{"compound": "clean Si(001)-2×1 at an in-plane strain of −3.0%", "system": "neutral Te atom on Si's site, surface cell area 2.22 nm²", "method": "HSE06-D3(BJ)//r2SCAN+rVV10", "remark": "r2SCAN+rVV10 missed its lab check; includes a rearrangement of the surface; its electronic state is in doubt; may include the trapping of the dopant's carrier", "energy change on moving the atom from the ninth layer to the top layer [eV]": -3.75, "energy change on moving the atom from the ninth to the third layer, beneath a dimer row [eV]": -1.22, "energy of the atom in the fourth layer under a dimer row relative to the ninth layer [eV]": -1.10}
{"compound": "diamond cubic Si", "space_group": "Fd-3m", "system": "Au on Si's site next to Sb on Si's site, charge 0, spin 1, about C3v symmetry, nucleus: Si with 3 Si at 2.33 to 2.35 Å and 1 Sb at 2.53 Å, 4.17 Å from the atom with the most spin, mean of 3 alike", "method": "r2SCAN on HSE06 geometries", "remark": "the ground state is unsure; the isotropic part lacks core polarization", "²⁹Si isotropic hf coupling (Axx + Ayy + Azz)/3 [MHz]": -3.39, "silicon-29 dipolar hyperfine coupling constant (A∥ − A_iso)/2 [MHz]": -1.26}
{"compound": "initially unpassivated iridium (100) surface with chlorine adsorbed to an areal density of 20.4 atoms/nm²", "system": "surface unit cell of 1.18 nm²", "method": "r2SCAN+rVV10", "remark": "a rebuilt layer, which a real surface needn't reach; r2SCAN+rVV10's magnetism here may be an artefact", "back bonds broken per computational cell": 32}
{"compound": "alpha-Al2O3", "space_group": "R-3c", "system": "La on Al's site next to Si on Al's site, charge 0, spin 1/2, about C1 symmetry, nucleus: O with 3 Al at 1.81 to 2.01 Å, 2.35 Å from the atom with the most spin", "method": "r2SCAN on HSE06 geometries", "remark": "this charge is never the stable one; in a test radical the isotropic part was over 25% off the all-electron value", "isotropic ¹⁷O HFCC [MHz]": -108, "uniaxial hyperfine constant b of the oxygen-17 nucleus (A∥ = a + 2b) [MHz]": -12.5}
{"compound": "amorphous In-Zn oxide (In:Zn = 1:5)", "system": "O atom (bonded to 4 Zn; 3.20 Å from the defect) at an O vacancy (charge +2; the missing O was bonded to 2 In and 2 Zn; nearest metals Zn at 2.0 Å, In at 2.4 Å, Zn at 2.6 Å, In at 2.9 Å and Zn at 3.3 Å)", "method": "HSE06 on r2SCAN geometries", "remark": "such values missed their lab check; a learned potential made the glass", "¹⁷O quadrupole coupling constant (C_Q) [MHz]": -1.44}
{"compound": "HfO2", "space_group": "Pca21", "system": "mode I cleavage on (100), polar orthorhombic structure, axes b < c < a, cut between atomic planes 0.17 Å apart, with O outermost on both sides", "method": "DFT (r2SCAN)", "remark": "not checked against measurements", "unrelaxed cleavage energy (total for both faces) [J m-2]": 4.94, "peak tensile stress in unrelaxed cleavage [GPa]": 39.3, "separation δ at maximum traction [Å]": 0.49, "unrelaxed cleavage energy per broken bond [eV]": 0.78}
{"compound": "Cu2O(111) (clean surface)", "system": "etch step CH2F2(g) → CH2F (on 1 Cu) + F (on 1 Cu), with the surface's Cu-Cu and Cu-Cu formed (CH2F2 breaking its C-F bond), 1.24 nm² supercell", "method": "r2SCAN+rVV10", "remark": "the saddle covers only a later part of the step; the surface is metastable, as it has a lower form; charges from the smooth valence density", "Σq_Bader (gas-derived atoms, TS) [e]": -0.23}
{"compound": "HCN* dissociation to CH* and N* on the Al/Co-terminated CoAl(110) surface at a preadsorbed Al coverage of 14.3 nm⁻²", "system": "0.91 nm² surface supercell", "method": "harmonic transition-state theory on r2SCAN+rVV10//rev-vdW-DF2", "remark": "the same calculation in rev-vdW-DF2 missed its lab check on clean surfaces' barriers; the slab's lower magnetic state isn't used", "log10(k1/s⁻¹), forward step, T = 200 °C": 5.0, "log10(k1/s⁻¹), forward step, T = 300 °C": 6.5, "log10(k1/s⁻¹), forward step, T = 400 °C": 7.5, "log10 of the reactive uptake coefficient per gas-surface collision at T = 300 °C": 0.0}
{"compound": "clean Mo(110)", "system": "band of the C-C stretch of CH bonded to two C and Mo (mixed with the bend of CH bonded to two C and two Mo; the 3rd highest in wavenumber of 3 such; one mode per cell) at the reacting site after the step C5H5* → C5H4* + H* (earlier: Cp is adsorbed alone), 1.1 nm² supercell", "method": "r2SCAN+rVV10", "remark": "the product may have lower forms", "mean bond distance of the stretching bonds [Å]": 1.433, "bond-parallel Cartesian force constant k∥ between the two bonded atoms [eV/Å²]": 25.7, "contribution of the assigned motion to the band [%]": 37}
{"compound": "α-cristobalite SiO2(101) with 4.9 single Si-OH groups per nm²", "system": "reaction O-H* + Co(EtCp)2 → O-Co(EtCp)* + EtCpH (first ligand exchange), surface cell area 1.63 nm²", "method": "r2SCAN+rVV10", "remark": "not checked against measurements; its electronic state is in doubt", "reaction energy from separated reactants to separated products [eV]": 0.71, "energy of the separated products relative to the separated reactants, at the best site found [eV]": 0.38, "ΔE_des of the gaseous product [eV]": 0.94}
{"compound": "4H-SiC", "system": "nearest-neighbor Ti_Si–S_C pair, 4H polytype, charge +1, spin 1/2, on the quasi-cubic site of C and the quasi-cubic site of Si, about Cs symmetry, nucleus: Si with 3 C at 1.84 to 1.85 Å and 1 S at 2.17 Å, 3.78 Å from the atom with the most spin, mean of 2 alike", "method": "PBEsol on HSE06 geometries", "remark": "not fully relaxed", "Voronoi atomic spin population ρ [electrons]": 0.018}
{"compound": "zinc blende InP", "system": "nearest-neighbor P_In–Cd_In pair, lowest formation energy configuration for each q", "method": "DFT (r2SCAN)", "remark": "one charge would lose its carrier to a band", "charge-state transition level (0/1-) referenced to the VBM [eV]": 1.06, "d(ET − EV)/dp, 0/-1 level [meV/GPa]": -5, "pressure coefficient of EC − ε(0/-1) [meV/GPa]": 90}